DFT results

[PBEsol ΔSCF on r2SCAN+rVV10 geometries] hydroxylated m-HfO2(-111) slab with 2.3 singly coordinated and 2.3 bridge-bonded OH groups per nm² of surface, surface Hf atom (bonded to 6 O, and to F of the adsorbate; 1.6 Å below the adsorbate-free surface's top heavy atom; one of 2 alike) beside intact adsorbed SiF4, surface concentration Γ = 0.76 nm⁻² (remark: its lab check passed, but had no case like this; its calibration, in a metal, may not carry over; less sure for a transition metal in a compound): E_B(Hf 4f7/2) (adsorbate-free surface E_vac = 0, calibrated to one experimental line) = 21.28 eV